In3ScS6 [R-3, rhombohedral], +0.5% biaxial strain in the (10-10) plane | r²SCAN | perpendicular strain ε⊥ along the (10-10) normal -0.478 %
Zn4HgS2Se3 [R3m, rhombohedral], -1.6% biaxial strain in the (10-10) plane | HSE | perpendicular strain ε⊥ along the (10-10) normal 1.437 %